Calculated properties

We ran a mean-field microkinetic model on r2SCAN+rVV10//rev-vdW-DF2 (worse than guessing on published processes) on ABC-type thermal ALD of Mo on Mo(110) (A = MoO₂I₂, B = HI, C = H₂) (doses: 10 Pa for 2 s then 100 Pa for 10 s then 100 Pa for 10 s, with 5 s purges) (remark: this model missed its lab check; saturation is unsure, as dense layers rebuild the surface; no growth of Mo; that may be false, as this functional puts deposition too far uphill) and found that its net Mo atom uptake per ALD cycle at 200 °C is 0.00 atoms/nm² and its net Mo atom uptake per ALD cycle at 300 °C is 0.00 atoms/nm².